DFT results

## dissociation step *CH3NCH2 → *CH3N + *CH2 on the (110) facet of CoSi2 terminated by both Co and Si
r2SCAN+rVV10//rev-vdW-DF2 results
remark: the same calculation in rev-vdW-DF2 missed its lab check
transition-state energy relative to the adsorbed reactant: 0.74 eV
energy of the activated complex relative to the reactant in the gas phase: -1.35 eV

## ring opening of adsorbed cyclo[C(CF3)CHC(CF3)OSiO] to SiOC(CF3)(CHC(CF3)(O))* on Ir(111)
r2SCAN+rVV10//rev-vdW-DF2 results
remark: the same calculation in rev-vdW-DF2 missed its lab check
transition-state energy relative to the adsorbed reactant: 0.48 eV

## O2(ad) → 2 O(ad) on the Me-amd-precovered Rh(111) surface, 2.5 Me-amd per nm², 1.57 nm² cell, Me-amd: N,N'-dimethylacetamidinate
optB88-vdW//rev-vdW-DF2 results
remark: the same calculation in rev-vdW-DF2 missed its lab check on clean surfaces' barriers
transition-state energy relative to the adsorbed reactant: 0.06 eV
E_TS − E(separately adsorbed products): 2.57 eV

## MoCl4* dissociation to MoCl3* + Cl* on O/Mo(321) with 10.8 O atoms/nm², 1.11 nm² surface supercell
optB88-vdW//rev-vdW-DF2 results
remark: the same calculation in rev-vdW-DF2 missed its lab check on clean surfaces' barriers; the layer rearranges into a higher form than its reference, and a lower one may exist; it may split as it lands
transition-state energy relative to the adsorbed reactant: 0.38 eV

## SiH3N(CH3)2* ⟶ SiH2N(CH3)2* + H* on a 19.1 nm⁻² Ir-precovered, Si-terminated IrSi(011) surface (b < a < c), 1.57 nm² surface supercell
r2SCAN+rVV10//rev-vdW-DF2 results
remark: the same calculation in rev-vdW-DF2 missed its lab check on clean surfaces' barriers; it may split as it lands; the saddle is mainly another motion than the bond's breaking
transition-state energy relative to the adsorbed reactant: 0.06 eV

## dissociation of adsorbed CH4 into adsorbed CH3 and H on the Cl-covered, Si-terminated NbSi2(10-12) surface (3.9 Cl nm⁻²), 1.53 nm² surface supercell
optB88-vdW//rev-vdW-DF2 results
remark: the same calculation in rev-vdW-DF2 missed its lab check on clean surfaces' barriers
transition-state energy relative to the adsorbed reactant: 1.46 eV
E_TS − E(separately adsorbed products): 1.60 eV
energy of the activated complex relative to the reactant in the gas phase: 1.25 eV
coverage-induced shift of the transition-state energy from its clean-surface value, both relative to the gas phase: 0.25 eV

## CH3CHCH2* → CH3CCH2* + H* on Si/Ti-terminated Ti5Si3(0001)
rev-vdW-DF2 results
remark: this method missed its lab check; the program warned about an electronic state
transition-state energy relative to the adsorbed reactant: 0.64 eV
energy of the activated complex relative to the reactant in the gas phase: -1.23 eV

## Si2H6* → SiH3SiH2* + H* step on Ni/Si-terminated NiSi(111) carrying 1.9 preadsorbed N,N'-dimethylacetamidinate (Me-amd) ligands per nm², 1.54 nm² cell, Me-amd: N,N'-dimethylacetamidinate
RPBE//rev-vdW-DF2 results
remark: an adsorbed state may be short-lived; the layer rearranges into a higher form than its reference, and a lower one may exist; the search may have missed a lower arrangement of the layer; getting through the layer probably has a higher barrier; the reactant is unbound in this method, so this means little
transition-state energy relative to the adsorbed reactant: 0.26 eV

## decomposition of adsorbed BH2N(C(CH3)(NCH3))(CH3) to adsorbed BHN(C(CH3)(NCH3))(CH3) and adsorbed H over Ni(111)
r2SCAN+rVV10//rev-vdW-DF2 results
remark: the same calculation in rev-vdW-DF2 missed its lab check; a lower, chelated state may have been missed
transition-state energy relative to the adsorbed reactant: 0.37 eV

## reaction MoH2(Cp)* → MoH(Cp)* + H* on Si-terminated Mo5Si3(110)
rev-vdW-DF2 results
remark: this method missed its lab check
transition-state energy relative to the adsorbed reactant: 0.03 eV

## Ru(CO)4* → Ru(CO)3* + CO* on Ru(0001) precovered with 7.9 O atoms/nm², 1.02 nm² surface supercell
r2SCAN+rVV10//rev-vdW-DF2 results
remark: the same calculation in rev-vdW-DF2 missed its lab check on clean surfaces' barriers; a ligand is bound by another atom than usual
transition-state energy relative to the adsorbed reactant: 0.21 eV

## the reaction Ni(dmap)2* → Ni(dmap)* + dmap* on Al/Ni-terminated NiAl(110) precovered with 11.0 H per nm², 1.64 nm² cell, dmap: 1-dimethylamino-2-propoxide
optB88-vdW//rev-vdW-DF2 results
remark: the same calculation in rev-vdW-DF2 missed its lab check on clean surfaces' barriers; the barrier may be far too high, as the path may not begin at the reactant's lowest pose; the saddle has no imaginary mode on a rigid slab; the surface itself rearranges; a lower path may have been missed; DFT didn't follow the whole path
transition-state energy relative to the adsorbed reactant: 0.68 eV